r2SCAN gives monoclinic Ir6Ni5Cr (C2/m, no. 12) an electrons per atom (filled shells, Cr 3d) of 5.0, a band centre from the Fermi level (filled shells, Cr 3d) of -2.57 eV, an electrons per atom (filled shells, Ni 3d) of 8.7, a band centre from the Fermi level (filled shells, Ni 3d) of -2.24 eV, an electrons per atom (filled shells, Ir 5d) of 8.0 and a band centre from the Fermi level (filled shells, Ir 5d) of -3.61 eV.